Formula & System & Method & Remark & Result \\
\hline
SiH₃(NiPr₂) on the clean bixbyite Y₂O₃(111) surface & coverage 0.52 per nm², intact & r²SCAN+rVV10 & - & deformation energy of the surface 0.49 eV; deformation energy of the adsorbate 2.14 eV; interaction energy of the deformed adsorbate and surface -4.42 eV; nonlocal dispersion term of the adsorption energy -0.63 eV \\
RuCp2 adsorbed on fluorinated bixbyite In2O3(111), with 3.4 bridging F per nm² & coverage 0.56 per nm², intact & r²SCAN+rVV10 & - & deformation energy of the surface 0.10 eV; deformation energy of the adsorbate 0.02 eV; interaction energy of the deformed adsorbate and surface -1.38 eV; nonlocal dispersion term of the adsorption energy -0.53 eV \\
AlMe2Cl adsorbed on diamond(100)-(2×1), with one H on each dimer atom & coverage 0.99 per nm², intact & r²SCAN+rVV10 & - & deformation energy of the surface 0.01 eV; deformation energy of the adsorbate 0.03 eV; interaction energy of the deformed adsorbate and surface -0.49 eV; nonlocal dispersion term of the adsorption energy -0.32 eV \\
HfCp(NMe2)3 adsorbed on bare Si(100), with buckled dimers (p(2×2)) & coverage 0.85 per nm², intact & r²SCAN+rVV10 & partly dissociated, with a bond stretched by over 18% & deformation energy of the surface 1.03 eV; deformation energy of the adsorbate 3.38 eV; interaction energy of the deformed adsorbate and surface -7.62 eV; nonlocal dispersion term of the adsorption energy -0.92 eV \\
EtSH adsorbed on fluorinated rutile TiO2(110), with 5.2 terminal F and 5.2 bridging F per nm² & coverage 0.87 per nm², intact & r²SCAN+rVV10 & the surface is metastable, as it has a lower form & deformation energy of the surface 0.78 eV; deformation energy of the adsorbate 0.04 eV; interaction energy of the deformed adsorbate and surface -1.27 eV; nonlocal dispersion term of the adsorption energy -0.31 eV \\
SiMe3(OEt) adsorbed on Ru(0001), with a full layer of H in fcc hollows & coverage 0.99 per nm², intact & r²SCAN+rVV10 & - & deformation energy of the surface 0.00 eV; deformation energy of the adsorbate 0.02 eV; interaction energy of the deformed adsorbate and surface -0.61 eV; nonlocal dispersion term of the adsorption energy -0.49 eV \\
Mo(NMe2)4 adsorbed on bare Cu(111) & coverage 0.67 per nm², intact & r²SCAN+rVV10 & - & deformation energy of the surface 0.36 eV; deformation energy of the adsorbate 2.61 eV; interaction energy of the deformed adsorbate and surface -4.86 eV; nonlocal dispersion term of the adsorption energy -1.22 eV \\
SiH2(NHtBu)2 adsorbed on bare W(110) & coverage 0.67 per nm², intact & r²SCAN+rVV10 & - & deformation energy of the surface 0.33 eV; deformation energy of the adsorbate 2.31 eV; interaction energy of the deformed adsorbate and surface -6.68 eV; nonlocal dispersion term of the adsorption energy -1.03 eV \\
NH₃ adsorbate on a bare α-Al₂O₃(1-102) slab & coverage 0.82 per nm², intact & r²SCAN+rVV10 & - & deformation energy of the surface 0.31 eV; deformation energy of the adsorbate 0.02 eV; interaction energy of the deformed adsorbate and surface -2.09 eV; nonlocal dispersion term of the adsorption energy -0.15 eV; zero-point energy change on adsorption 0.14 eV; highest harmonic wavenumber of the adsorbate 3576 cm-1 \\
AlMe2Cl adsorbed on Mo(110), with half a layer of O in threefold hollows (2×1) & coverage 0.89 per nm², intact & r²SCAN+rVV10 & at best metastable, as a reacted form is lower in r2SCAN+rVV10 & deformation energy of the surface 0.32 eV; deformation energy of the adsorbate 1.00 eV; interaction energy of the deformed adsorbate and surface -3.43 eV; nonlocal dispersion term of the adsorption energy -0.49 eV \\
adsorbed RuO₄ on a fluorinated monoclinic HfO₂ (-111) surface carrying 18.3 F atoms per nm² & coverage 0.76 per nm², intact & r²SCAN+rVV10 & the surface is metastable, as it has a lower form; a bond of the surface opens & deformation energy of the surface 0.40 eV; deformation energy of the adsorbate 0.05 eV; interaction energy of the deformed adsorbate and surface -1.15 eV; nonlocal dispersion term of the adsorption energy -0.34 eV; zero-point energy change on adsorption 0.03 eV; highest harmonic wavenumber of the adsorbate 1003 cm-1 \\
SiH₂Cl₂ on O-precovered Ir(111) (quarter monolayer, fcc hollows, 2×2 periodicity) & coverage 0.98 per nm², intact & r²SCAN+rVV10 & at best metastable, as a reacted form is lower in r2SCAN+rVV10 & deformation energy of the surface 0.05 eV; deformation energy of the adsorbate 0.12 eV; interaction energy of the deformed adsorbate and surface -1.04 eV; nonlocal dispersion term of the adsorption energy -0.42 eV; zero-point energy change on adsorption -0.02 eV; highest harmonic wavenumber of the adsorbate 2270 cm-1 \\
MeOH adsorbed on Si0.5Ge0.5(100)-(2×1), with one Cl on each dimer atom & coverage 0.82 per nm², intact & r²SCAN+rVV10 & one random arrangement of the alloy & deformation energy of the surface 0.17 eV; deformation energy of the adsorbate 0.02 eV; interaction energy of the deformed adsorbate and surface -0.53 eV; nonlocal dispersion term of the adsorption energy -0.21 eV; zero-point energy change on adsorption 0.06 eV; highest harmonic wavenumber of the adsorbate 3724 cm-1 \\
adsorbed AlCl₃ on the clean (001) surface of C54-TiSi₂ & coverage 0.64 per nm², intact & r²SCAN+rVV10 & the thin slab distorts; the surface is metastable, as it has a lower form; at best metastable, as a reacted form is lower in r2SCAN+rVV10; a bond of the surface opens & deformation energy of the surface 0.66 eV; deformation energy of the adsorbate 2.74 eV; interaction energy of the deformed adsorbate and surface -6.42 eV; nonlocal dispersion term of the adsorption energy -0.45 eV; zero-point energy change on adsorption 0.01 eV; highest harmonic wavenumber of the adsorbate 377 cm-1 \\
hexafluoroacetylacetone (enol) adsorbed on amorphous SiO2 with 4.1 F per nm² & coverage 0.69 per nm², intact & r²SCAN+rVV10 & one small patch, and a learned potential made the glass; the surface is metastable, as it has a lower form & deformation energy of the surface 0.02 eV; deformation energy of the adsorbate 0.01 eV; interaction energy of the deformed adsorbate and surface -0.91 eV; nonlocal dispersion term of the adsorption energy -0.59 eV \\
WF6 adsorbed on bare θ-TaN(0001), ending in Ta & coverage 1.12 per nm², intact & r²SCAN+rVV10 & the surface is metastable, as it has a lower form; at best metastable, as a reacted form is lower in r2SCAN+rVV10 & deformation energy of the surface 0.29 eV; deformation energy of the adsorbate 3.49 eV; interaction energy of the deformed adsorbate and surface -6.78 eV; nonlocal dispersion term of the adsorption energy -0.50 eV \\
RuCp2 adsorbed on bare Cu2O(111) & coverage 0.81 per nm², intact & r²SCAN+rVV10 & - & deformation energy of the surface 0.38 eV; deformation energy of the adsorbate 0.11 eV; interaction energy of the deformed adsorbate and surface -1.68 eV; nonlocal dispersion term of the adsorption energy -0.50 eV \\
Sn(NMe2)4 adsorbed on bare Ge(100), with buckled dimers (p(2×2)) & coverage 0.78 per nm², intact & r²SCAN+rVV10 & at best metastable, as a reacted form is lower in r2SCAN+rVV10 & deformation energy of the surface 0.57 eV; deformation energy of the adsorbate 1.19 eV; interaction energy of the deformed adsorbate and surface -4.33 eV; nonlocal dispersion term of the adsorption energy -0.91 eV \\
clean TiN(100) with adsorbed PH₃ & coverage 0.86 per nm², intact & r²SCAN+rVV10 & the program warned about an electronic state & deformation energy of the surface 0.06 eV; deformation energy of the adsorbate 0.02 eV; interaction energy of the deformed adsorbate and surface -0.76 eV; nonlocal dispersion term of the adsorption energy -0.20 eV; zero-point energy change on adsorption 0.06 eV; highest harmonic wavenumber of the adsorbate 2397 cm-1 \\
RuCp2 adsorbed on bare monoclinic ZrO2(-111) & coverage 0.75 per nm², intact & r²SCAN+rVV10 & - & deformation energy of the surface 0.12 eV; deformation energy of the adsorbate 0.02 eV; interaction energy of the deformed adsorbate and surface -1.06 eV; nonlocal dispersion term of the adsorption energy -0.51 eV \\
HF adsorbed on hydroxylated wurtzite ZnO(10-10), with 3.0 terminal OH, 3.0 bridging OH and 3.0 H2O per nm² & coverage 0.75 per nm², intact & r²SCAN+rVV10 & at best metastable, as a reacted form is lower in r2SCAN+rVV10 & deformation energy of the surface 0.45 eV; deformation energy of the adsorbate 0.42 eV; interaction energy of the deformed adsorbate and surface -1.71 eV; nonlocal dispersion term of the adsorption energy -0.06 eV; zero-point energy change on adsorption 0.05 eV; highest harmonic wavenumber of the adsorbate 1794 cm-1 \\
SiCl₄ adsorbed on the bare (110) facet of Ta & coverage 0.81 per nm², intact & r²SCAN+rVV10 & at best metastable, as a reacted form is lower in r2SCAN+rVV10 & deformation energy of the surface 0.09 eV; deformation energy of the adsorbate 0.02 eV; interaction energy of the deformed adsorbate and surface -0.62 eV; nonlocal dispersion term of the adsorption energy -0.47 eV; zero-point energy change on adsorption 0.00 eV; highest harmonic wavenumber of the adsorbate 607 cm-1 \\
SiCl₄ on clean β-Si₃N₄(0001) & coverage 0.67 per nm², intact & r²SCAN+rVV10 & the surface is metastable, as it has a lower form; at best metastable, as a reacted form is lower in r2SCAN+rVV10 & deformation energy of the surface 1.16 eV; deformation energy of the adsorbate 3.30 eV; interaction energy of the deformed adsorbate and surface -7.36 eV; nonlocal dispersion term of the adsorption energy -0.52 eV; zero-point energy change on adsorption 0.04 eV; highest harmonic wavenumber of the adsorbate 587 cm-1 \\
atomic O adsorbed on a-Ta₂O₅ with 4.7 OH nm⁻² & coverage 0.79 per nm² & r²SCAN+rVV10 & one small patch, and a learned potential made the glass; the surface is metastable, as it has a lower form; a bond of the surface opens & deformation energy of the surface 1.42 eV; interaction energy of the deformed adsorbate and surface -3.61 eV; nonlocal dispersion term of the adsorption energy -0.10 eV; zero-point energy change on adsorption 0.09 eV; highest harmonic wavenumber of the adsorbate 927 cm-1 \\